the aqueous cleavage of the Ti-N bond of Ti(OH)3-NHTi(OH)3 (a cluster model of the oxidised surface of a nitride of Ti) by HF2⁻ (3 further explicit waters, etchant at 1 mol/L, a path on which the metal first binds the new group) was studied in ωB97M-V/SMD//B3LYP-D4 (remark: this method missed its lab check; the metal has fewer neighbors than in many solids, so may react far more easily than its film; the metal may hold too few waters; ωB97M-V's barriers on metals are below measured ones; forms with a further bridge, which can be much lower, were left out), where its continuum solvation part of the Gibbs energy barrier at 25 °C equals 43.8 kJ/mol, its zero-point part of the Gibbs energy barrier at 25 °C equals -2.6 kJ/mol, its thermal enthalpy part of the Gibbs energy barrier at 25 °C equals -2.3 kJ/mol and its entropic (-TΔS) part of the Gibbs energy barrier at 25 °C equals 3.7 kJ/mol.